Calculated properties

crystal; space group; case; method; remark; photon energy at which the absorption coefficient reaches 1 μm⁻¹ [eV]
tetragonal CaLa₂Te₄; #122; gap: HSE06, wavelength: 589, thickness: 500; r2SCAN with independent particles and HSE06's gap, where absorption reaches 1 per μm; -; 2.08
orthorhombic BaY₂Te₄; #62; gap: HSE06, wavelength: 589, thickness: 500; r2SCAN with independent particles and HSE06's gap, where absorption reaches 1 per μm; 0.72 eV above the gap; 2.19